[PBE0-D3(BJ)] the gas-phase reaction TiCl4(PH3) → TiCl4 + PH3: Ti-P distance to the leaving ligand in the reactant = 2.692 Å, total Wiberg-Mayer bond order to the leaving ligand = 0.37, relaxed force constant of the bond that breaks = 44 N/m, Bader charge on the leaving ligand in the reactant = 0.12 e, electronic dissociation energy to unrelaxed fragments = 67 kJ/mol
[PBE0-D3(BJ)] gas-phase reaction Ti(OMe)4(PH3) → Ti(OMe)4 + PH3 (remark: a ligand is only loosely held): Ti-P distance to the leaving ligand in the reactant = 3.742 Å, total Wiberg-Mayer bond order to the leaving ligand = 0.03, Bader charge on the leaving ligand in the reactant = 0.01 e, electronic dissociation energy to unrelaxed fragments = 17 kJ/mol